First-principles data

Ir4NbV3 [I4/mmm]
functional: r2SCAN
frequency of the lowest Γ-point optical mode (negative values denote imaginary frequencies): 71.76 cm^-1

barium magnesium rhodium nitride (BaMgRh2N2) [P4/mmm]
functional: WC
frequency of the lowest Γ-point optical mode (negative values denote imaginary frequencies): -92.18 cm^-1

blue gold (AuIn2), under uniaxial strain of -0.8% in the [111] direction
functional: AM05
frequency of the lowest Γ-point optical mode (negative values denote imaginary frequencies): 119.1 cm^-1

TiV2Sn intermetallic [Ama2]
functional: SevenNet-0 (machine-learned potential)
frequency of the lowest Γ-point optical mode (negative values denote imaginary frequencies): 58.99 cm^-1

CoNiIn2 intermetallic [P4/mmm]
functional: r2SCAN
frequency of the lowest Γ-point optical mode (negative values denote imaginary frequencies): 110.8 cm^-1

Cs2H5KOZr [I4mm], under uniaxial strain of -0.5% in the [100] direction
functional: r2SCAN
frequency of the lowest Γ-point optical mode (negative values denote imaginary frequencies): 57.36 cm^-1
relative permittivity εr (electronic contribution, averaged over directions): 2.999
static refractive index n(0) averaged over directions: 1.732

HfS2 [R-3m]
functional: optB88-vdW
frequency of the lowest Γ-point optical mode (negative values denote imaginary frequencies): 123.8 cm^-1

Al3BNP3 [Pmm2]
functional: PET-OMat-S (machine-learned potential)
frequency of the lowest Γ-point optical mode (negative values denote imaginary frequencies): -569.2 cm^-1

CsHRb2Te [P4/mmm]
functional: PBEsol
frequency of the lowest Γ-point optical mode (negative values denote imaginary frequencies): 32.30 cm^-1
relative permittivity εr (electronic contribution, averaged over directions): 4.210
static refractive index n(0) averaged over directions: 2.052
birefringence (ne − no): -0.002

CHfMoN [Pmn2_1]
functional: PET-MAD-S 1.6 (machine-learned potential)
frequency of the lowest Γ-point optical mode (negative values denote imaginary frequencies): 101.0 cm^-1

lithium hafnium chloride (Li2HfCl6) [R-3], -3% strain along [11-20], no Poisson relaxation
functional: PET-OMat-S+D3(BJ) (machine-learned potential)
frequency of the lowest Γ-point optical mode (negative values denote imaginary frequencies): 88.55 cm^-1

TiTaCo2Ge2 [P4mm]
functional: SevenNet-0 (machine-learned potential)
remark: doubtful: it relaxed to a cell whose proportions differ from the given one's by over 8%
frequency of the lowest Γ-point optical mode (negative values denote imaginary frequencies): 81.29 cm^-1

Cd2PbSTe3Zn [Amm2], at the lattice parameters of Cd2HgZnSTe3
functional: r2SCAN
frequency of the lowest Γ-point optical mode (negative values denote imaginary frequencies): -32.50 cm^-1

CGe2Si7 [R3m]
functional: PBEsol
frequency of the lowest Γ-point optical mode (negative values denote imaginary frequencies): 62.94 cm^-1

alpha-ClNZr [Pmmn]
functional: rev-vdW-DF2
frequency of the lowest Γ-point optical mode (negative values denote imaginary frequencies): 79.57 cm^-1
mean κ_lat (T = 300 K): 11.39 W/m-K
mean κ_lat of the monoisotopic crystal at T = 300 K: 11.69 W/m-K

MgO6SiY2 [I4/m]
functional: SevenNet-0 (machine-learned potential)
frequency of the lowest Γ-point optical mode (negative values denote imaginary frequencies): -167.1 cm^-1